Task: estimate the ωB97M-V/SMD//B3LYP-D4 with no outer waters result for the aqueous conversion of [In(C4H5O4)(OH)(H2O)4]⁺ (octahedral, singlet, ligand bound by 1 carboxyl O, protonated at carboxyl O) to [In(C4H5O4)(OH)(H2O)3]⁺ (octahedral, singlet, ligand bound by 2 carboxyl O, protonated at carboxyl O) (balanced by liquid water; ligand, in any protonation state: succinate) (remark: not checked against measurements).
Answer: Gibbs energy change under standard-state conditions at 25 °C -7.6 kJ mol⁻¹

Task: estimate the ωB97M-V/SMD//B3LYP-D4 with no outer waters result for the aqueous conversion of [Zr(C6H5O7)(OH)(H2O)4] (square antiprismatic, singlet, ligand bound by 1 alcohol O and 2 carboxyl O, protonated at carboxyl O) to [Zr(C6H6O7)(OH)2(H2O)] (octahedral, singlet, ligand bound by 1 alcohol OH and 2 carboxyl O, protonated at carboxyl O and coordinated alcohol O) (balanced by liquid water; ligand, in any protonation state: citrate) (remark: not checked against measurements).
Answer: Gibbs energy change under standard-state conditions at 25 °C -1.8 kJ mol⁻¹

Q: What does PBE0-D3(BJ)/SMD//B3LYP-D4 with no outer waters give for the aqueous conversion of [Al(C3H3O4)(H2O)4]²⁺ (octahedral, singlet, ligand bound by 2 carboxyl O, protonated at carboxyl O) to [Al(C3H3O4)(H2O)5]²⁺ (octahedral, singlet, ligand bound by 1 carboxyl O, protonated at carboxyl O) (balanced by liquid water; ligand, in any protonation state: malonate) (remark: not checked against measurements)?
A: The Gibbs energy change under standard-state conditions at 25 °C is -4.7 kJ mol⁻¹.

Q: What does LC-ωPBE-D3(BJ)/SMD//B3LYP-D4 with no outer waters give for the aqueous conversion of [Cu(C2H3N3)(H2O)2]⁺ (distorted T-shaped, singlet, ligand bound by 1 ring N, protonated at ring N) to [Cu(C2H3N3)(H2O)]⁺ (linear, singlet, ligand bound by 1 ring N, protonated at ring N) (balanced by liquid water; ligand, in any protonation state: 1,2,4-triazole) (remark: not checked against measurements)?
A: The Gibbs energy change under standard-state conditions at 25 °C is -3.9 kJ mol⁻¹.

Task: estimate the LC-ωPBE-D3(BJ)/SMD//B3LYP-D4 with no outer waters result for the aqueous conversion of [Hf(C3H4O3)(OH)2(H2O)3] (pentagonal bipyramidal, singlet, ligand bound by 1 alcohol O and 1 carboxyl O) to [Hf(C3H5O3)(OH)3(H2O)] (octahedral, singlet, ligand bound by 1 alcohol OH and 1 carboxyl O, protonated at coordinated alcohol O) (balanced by liquid water; ligand, in any protonation state: L-lactate) (remark: not checked against measurements).
Answer: Gibbs energy change under standard-state conditions at 25 °C -22.1 kJ mol⁻¹

Q: What does PBE0-D3(BJ)/SMD//B3LYP-D4 with no outer waters give for the aqueous conversion of [NiCl4(H2O)2]²⁻ (octahedral, triplet) to [NiCl4]²⁻ (tetrahedral, triplet) (balanced by liquid water) (remark: not checked against measurements; a species may have a lower form)?
A: The Gibbs energy change under standard-state conditions at 25 °C is -27.9 kJ mol⁻¹.

Q: What does r2SCAN-D4/SMD//B3LYP-D4 with no outer waters give for the aqueous conversion of [NbO(C6H4O2)(OH)2(H2O)]⁻ (distorted octahedral, singlet, ligand bound by 2 phenolic O) to [NbO(C6H4O2)(OH)2]⁻ (square pyramidal, singlet, ligand bound by 2 phenolic O) (balanced by liquid water; ligand, in any protonation state: catecholate) (remark: not checked against measurements)?
A: The Gibbs energy change under standard-state conditions at 25 °C is 2.2 kJ mol⁻¹.

Task: estimate the r2SCAN-D4/SMD//B3LYP-D4 with no outer waters result for the aqueous conversion of [Cu(C3H4N2)(OH)(H2O)3]⁺ (square pyramidal, doublet, ligand bound by 1 ring N, protonated at ring N) to [Cu(C3H4N2)(OH)(H2O)4]⁺ (octahedral, doublet, ligand bound by 1 ring N, protonated at ring N) (balanced by liquid water; ligand, in any protonation state: pyrazole) (remark: not checked against measurements).
Answer: Gibbs energy change under standard-state conditions at 25 °C 7.6 kJ mol⁻¹

Task: estimate the r2SCAN-D4/SMD//B3LYP-D4 with no outer waters result for the aqueous conversion of [In(C3H2O4)(H2O)4]⁺ (octahedral, singlet, ligand bound by 2 carboxyl O) to [In(C3H3O4)(OH)(H2O)4]⁺ (octahedral, singlet, ligand bound by 1 carboxyl O, protonated at carboxyl O) (balanced by liquid water; ligand, in any protonation state: malonate) (remark: not checked against measurements).
Answer: Gibbs energy change under standard-state conditions at 25 °C 10.9 kJ mol⁻¹

Task: estimate the ωB97M-V/SMD//B3LYP-D4 with no outer waters result for the aqueous conversion of [Cd(C6H5O7)(H2O)5]⁻ (capped trigonal prismatic, singlet, ligand bound by 1 alcohol OH and 1 carboxyl O, protonated at coordinated alcohol O) to [Cd(C6H5O7)(H2O)3]⁻ (octahedral, singlet, ligand bound by 1 alcohol OH and 2 carboxyl O, protonated at coordinated alcohol O) (balanced by liquid water; ligand, in any protonation state: citrate) (remark: not checked against measurements).
Answer: Gibbs energy change under standard-state conditions at 25 °C -12.5 kJ mol⁻¹

Q: What does ωB97M-V/SMD//B3LYP-D4 with no outer waters give for the aqueous conversion of [In(C5H7O2)(OH)(H2O)3]⁺ (octahedral, singlet, ligand bound by 2 carbonyl O) to [In(C5H7O2)(OH)(H2O)4]⁺ (pentagonal bipyramidal, singlet, ligand bound by 2 carbonyl O) (balanced by liquid water; ligand, in any protonation state: acetylacetonate) (remark: not checked against measurements)?
A: The Gibbs energy change under standard-state conditions at 25 °C is 16.4 kJ mol⁻¹.

Q: What does ωB97M-V/SMD//B3LYP-D4 with no outer waters give for the aqueous conversion of [Ga(C3H7NO2)(OH)(H2O)4]²⁺ (octahedral, singlet, ligand bound by 1 carboxyl O, protonated at amine N) to [Ga(C3H7NO2)(OH)(H2O)3]²⁺ (octahedral, singlet, ligand bound by 2 carboxyl O, protonated at amine N) (balanced by liquid water; ligand, in any protonation state: β-alaninate) (remark: not checked against measurements)?
A: The Gibbs energy change under standard-state conditions at 25 °C is 0.8 kJ mol⁻¹.

Q: What does LC-ωPBE-D3(BJ)/SMD//B3LYP-D4 with no outer waters give for the aqueous conversion of [ScCl2(H2O)5]⁺ (pentagonal bipyramidal, singlet) to [ScCl2(H2O)4]⁺ (octahedral, singlet) (liquid water as the balancing species) (remark: not checked against measurements)?
A: The Gibbs energy change under standard-state conditions at 25 °C is -22.9 kJ mol⁻¹.

Task: estimate the ωB97M-V/SMD//B3LYP-D4 with no outer waters result for the aqueous conversion of [TiO(C2H4NO2)(OH)3(H2O)]²⁻ (distorted octahedral, singlet, ligand bound by 1 amine N) to [TiO(C2H4NO2)(OH)3]²⁻ (octahedral, singlet, ligand bound by 1 amine N and 1 carboxyl O) (balanced by liquid water; ligand, in any protonation state: glycinate) (remark: not checked against measurements).
Answer: Gibbs energy change under standard-state conditions at 25 °C -19.5 kJ mol⁻¹

Q: What does r2SCAN-D4/SMD//B3LYP-D4 with no outer waters give for the aqueous conversion of [CdF2(OH)(H2O)]⁻ (distorted tetrahedral, singlet) to [CdF2(OH)]⁻ (trigonal planar, singlet) (balanced by liquid water) (remark: not checked against measurements)?
A: The Gibbs energy change under standard-state conditions at 25 °C is 11.8 kJ mol⁻¹.

Q: What does r2SCAN-D4/SMD//B3LYP-D4 with no outer waters give for the aqueous conversion of [Ce(OH)4(H2O)2] (distorted octahedral, singlet) to [Ce(OH)4(H2O)3] (pentagonal bipyramidal, singlet) (liquid water as the balancing species) (remark: not checked against measurements)?
A: The Gibbs energy change under standard-state conditions at 25 °C is 15.6 kJ mol⁻¹.

Task: estimate the PBE0-D3(BJ)/SMD//B3LYP-D4 with no outer waters result for the aqueous conversion of [Hf(C5H7O2)(OH)3(H2O)] (distorted octahedral, singlet, ligand bound by 2 carbonyl O) to [Hf(C5H7O2)(OH)3] (trigonal bipyramidal, singlet, ligand bound by 2 carbonyl O) (balanced by liquid water; ligand, in any protonation state: acetylacetonate) (remark: not checked against measurements).
Answer: Gibbs energy change under standard-state conditions at 25 °C 15.3 kJ mol⁻¹

Q: What does ωB97M-V/SMD//B3LYP-D4 with 12 explicit outer waters and a learned potential's vibrations give for the aqueous conversion of [Zn(NH3)3(H2O)3]²⁺ (octahedral, singlet) to [Zn(NH3)3(H2O)]²⁺ (tetrahedral, singlet) (balanced by liquid water) (remark: not checked against measurements; unsure by about 10 kJ/mol)?
A: The Gibbs energy change under standard-state conditions at 25 °C is 15.0 kJ mol⁻¹.

Q: What does LC-ωPBE-D3(BJ)/SMD//B3LYP-D4 with no outer waters give for the aqueous conversion of [Pb(C3H4N2)(OH)(H2O)2]⁺ (seesaw, singlet, ligand bound by 1 ring N, protonated at ring N) to [Pb(C3H4N2)(OH)]⁺ (bent, singlet, ligand bound by 1 ring N, protonated at ring N) (balanced by liquid water; ligand, in any protonation state: imidazole) (remark: not checked against measurements)?
A: The Gibbs energy change under standard-state conditions at 25 °C is 0.0 kJ mol⁻¹.

Q: What does r2SCAN-D4/SMD//B3LYP-D4 with no outer waters give for the aqueous conversion of [VO(OH)3] (tetrahedral, singlet) to [VO(OH)3(H2O)] (trigonal bipyramidal, singlet) (liquid water as the balancing species) (remark: not checked against measurements)?
A: The Gibbs energy change under standard-state conditions at 25 °C is 14.8 kJ mol⁻¹.

Q: What does LC-ωPBE-D3(BJ)/SMD//B3LYP-D4 with no outer waters give for the aqueous conversion of [Co(C2H6O7P2)(H2O)4] (octahedral, quartet, ligand bound by 2 phosphoryl O, protonated at alcohol O and phosphoryl O ×2) to [Co(C2H6O7P2)(H2O)3] (octahedral, quartet, ligand bound by 1 alcohol OH and 2 phosphoryl O, protonated at coordinated alcohol O and phosphoryl O ×2) (balanced by liquid water; ligand, in any protonation state: 1-hydroxyethane-1,1-diphosphonate) (remark: not checked against measurements)?
A: The Gibbs energy change under standard-state conditions at 25 °C is -1.2 kJ mol⁻¹.

Q: What does LC-ωPBE-D3(BJ)/SMD//B3LYP-D4 with no outer waters give for the aqueous conversion of [Au(C2O4)(OH)(H2O)] (square planar, singlet, ligand bound by 2 carboxyl O) to [Au(C2HO4)(OH)2(H2O)] (square planar, singlet, ligand bound by 1 carboxyl O, protonated at carboxyl O) (balanced by liquid water; ligand, in any protonation state: oxalate) (remark: not checked against measurements)?
A: The Gibbs energy change under standard-state conditions at 25 °C is 24.3 kJ mol⁻¹.

Q: What does LC-ωPBE-D3(BJ)/SMD//B3LYP-D4 with no outer waters give for the aqueous conversion of [Pb(NH3)2(OH)(H2O)]⁺ (distorted seesaw, singlet) to [Pb(NH3)2(OH)]⁺ (trigonal pyramidal, singlet) (liquid water as the balancing species) (remark: not checked against measurements)?
A: The Gibbs energy change under standard-state conditions at 25 °C is -8.5 kJ mol⁻¹.

Q: What does r2SCAN-D4/SMD//B3LYP-D4 with no outer waters give for the aqueous conversion of [Sc(C3H2O4)(H2O)4]⁺ (octahedral, singlet, ligand bound by 2 carboxyl O) to [Sc(C3H2O4)(H2O)5]⁺ (capped trigonal prismatic, singlet, ligand bound by 2 carboxyl O) (balanced by liquid water; ligand, in any protonation state: malonate) (remark: not checked against measurements)?
A: The Gibbs energy change under standard-state conditions at 25 °C is 3.8 kJ mol⁻¹.

Task: estimate the LC-ωPBE-D3(BJ)/SMD//B3LYP-D4 with no outer waters result for the aqueous conversion of [Mg(HPO4)(H2O)5] (octahedral, singlet, ligand bound by 1 phosphoryl O, protonated at phosphoryl O) to [Mg(HPO4)(H2O)4] (trigonal bipyramidal, singlet, ligand bound by 1 phosphoryl O, protonated at phosphoryl O) (balanced by liquid water; ligand, in any protonation state: phosphate) (remark: not checked against measurements).
Answer: Gibbs energy change under standard-state conditions at 25 °C 14.7 kJ mol⁻¹

Task: estimate the ωB97M-V/SMD//B3LYP-D4 with no outer waters result for the aqueous conversion of [VO(O2)(OH)(H2O)3] (distorted pentagonal bipyramidal, singlet, ligand bound by 2 O) to [VO(HO2)(OH)2] (tetrahedral, singlet, ligand bound by 1 O, protonated at O) (balanced by liquid water; ligand, in any protonation state: peroxide) (remark: not checked against measurements).
Answer: Gibbs energy change under standard-state conditions at 25 °C -26.1 kJ mol⁻¹

Q: What does ωB97M-V/SMD//B3LYP-D4 with no outer waters give for the aqueous conversion of [MoO2(C3H3O4)2(H2O)] (distorted octahedral, singlet, ligand bound by 3 carboxyl O, protonated at carboxyl O ×2) to [MoO2(C3H3O4)2] (octahedral, singlet, ligand bound by 4 carboxyl O, protonated at carboxyl O ×2) (balanced by liquid water; ligand, in any protonation state: malonate) (remark: not checked against measurements)?
A: The Gibbs energy change under standard-state conditions at 25 °C is -4.8 kJ mol⁻¹.

Q: What does r2SCAN-D4/SMD//B3LYP-D4 with no outer waters give for the aqueous conversion of [Ti(C2O4)(OH)(H2O)3]⁺ (distorted octahedral, singlet, ligand bound by 2 carboxyl O) to [TiO(C2HO4)(H2O)4]⁺ (octahedral, singlet, ligand bound by 1 carboxyl O, protonated at carboxyl O) (balanced by liquid water; ligand, in any protonation state: oxalate) (remark: not checked against measurements)?
A: The Gibbs energy change under standard-state conditions at 25 °C is 20.6 kJ mol⁻¹.

Task: estimate the ωB97M-V/SMD//B3LYP-D4 with 12 explicit outer waters and a learned potential's vibrations result for the aqueous conversion of [In(C2H6O2)(H2O)5]³⁺ (octahedral, singlet, ligand bound by 1 alcohol OH, protonated at alcohol O and coordinated alcohol O) to [In(C2H6O2)(H2O)6]³⁺ (capped octahedral, singlet, ligand bound by 1 alcohol OH, protonated at alcohol O and coordinated alcohol O) (balanced by liquid water; ligand, in any protonation state: ethylene glycol) (remark: not checked against measurements; unsure by about 10 kJ/mol; a species may have a lower form).
Answer: Gibbs energy change under standard-state conditions at 25 °C 17.0 kJ mol⁻¹

Q: What does ωB97M-V/SMD//B3LYP-D4 with no outer waters give for the aqueous conversion of [CoCl4(OH)]²⁻ (trigonal bipyramidal, quintet) to [CoCl4(OH)(H2O)]²⁻ (octahedral, singlet) (balanced by liquid water) (remark: not checked against measurements)?
A: The Gibbs energy change under standard-state conditions at 25 °C is 34.2 kJ mol⁻¹.

Q: What does ωB97M-V/SMD//B3LYP-D4 with 12 explicit outer waters and a learned potential's vibrations give for the aqueous conversion of [Ti(OH)4(H2O)2] (octahedral, singlet) to [Ti(OH)4] (tetrahedral, singlet) (liquid water as the balancing species) (remark: not checked against measurements; unsure by about 10 kJ/mol)?
A: The Gibbs energy change under standard-state conditions at 25 °C is 4.0 kJ mol⁻¹.

Task: estimate the LC-ωPBE-D3(BJ)/SMD//B3LYP-D4 with no outer waters result for the aqueous conversion of [CrF2(H2O)3] (square pyramidal, quintet) to [CrF2(H2O)2] (square planar, quintet) (liquid water as the balancing species) (remark: not checked against measurements).
Answer: Gibbs energy change under standard-state conditions at 25 °C -5.3 kJ mol⁻¹